Calculated properties

formula & method & remark & through-sheet diffusion barrier from where the atom lands [eV] \\
\hline
free-standing defect-free h-BN monolayer with one Ag adatom, at 4% biaxial tensile strain & RPBE on r2SCAN+rVV10 geometries & not checked against measurements & 8.05 \\